With SCAN, we obtain for Ca1 Cd1 Mg2 O4 (Cm) a directional harmonic mean hole mass ⟨1/m$_h$*⟩⁻¹ of 2.527 m0.
With DFT (PBE), we obtain for Pb4SSeTe2 (Pmm2) (-1.6% biaxial strain in the (010) plane) (remark: doubtful) a directional harmonic mean hole mass ⟨1/m$_h$*⟩⁻¹ of 0.112 m0.
With DFT (PBE), we obtain for Cd1 Mg6 O8 Zn1 (C2/m) (+2.25% uniaxial strain along [100], other dimensions held) a directional harmonic mean hole mass ⟨1/m$_h$*⟩⁻¹ of 1.048 m0, a strain energy of 4.442 meV/atom and a σ (uniaxial, tension positive) of 6.489 GPa.
Calculations on O5 Sb1 Ta1 (P2/m) with PBE+U (remark: doubtful) yield a directional harmonic mean hole mass ⟨1/m$_h$*⟩⁻¹ of 2.330 m0.
With revTPSS, we obtain for Se2 Te5 Zn7 (R3m) a directional harmonic mean hole mass ⟨1/m$_h$*⟩⁻¹ of 0.238 m0.
With DFT (PBEsol), we obtain for HfZr3O8 (Amm2) (-0.5% biaxial strain in the (010) plane) (remark: doubtful) a directional harmonic mean hole mass ⟨1/m$_h$*⟩⁻¹ of 1.652 m0.
Calculations on C1 Ga2 S1 (R3m) (+1% uniaxial strain along [0001]) with MS2 yield a directional harmonic mean hole mass ⟨1/m$_h$*⟩⁻¹ of 0.282 m0, a strain energy of 0.498 meV/atom and a σ (uniaxial, tension positive) of 1.232 GPa.
Calculations on LaSO (Cmce) (-0.75% uniaxial strain along [100]) with PBEsol+D3(BJ) (remark: doubtful) yield a directional harmonic mean hole mass ⟨1/m$_h$*⟩⁻¹ of 0.909 m0.
Calculations on Ga2 In1 P3 (P3m1) (+0.5% biaxial strain in the (0001) plane) with DFT (PBEsol) yield a directional harmonic mean hole mass ⟨1/m$_h$*⟩⁻¹ of 0.189 m0, a strain energy of 0.495 meV/atom and a half-trace of the in-plane stress tensor (compression negative) of 0.822 GPa.
With DFT (PBEsol), we obtain for trinickel tellurate (R3) (-2% biaxial strain in the (0001) plane) (remark: doubtful: the gap is so narrow that the bands may be inverted) a directional harmonic mean hole mass ⟨1/m$_h$*⟩⁻¹ of 2.490 m0.
Calculations on silicon(IV) oxide (C2/c) (-0.8% uniaxial strain along [001]) with DFT (PBEsol) (remark: doubtful) yield a directional harmonic mean hole mass ⟨1/m$_h$*⟩⁻¹ of 2.895 m0.
Calculations on La2 Lu2 O9 Y2 (P3m1) (+2.4% uniaxial strain along [0001], other dimensions held) with DFT (PBE) (remark: doubtful) yield a directional harmonic mean hole mass ⟨1/m$_h$*⟩⁻¹ of 3.294 m0.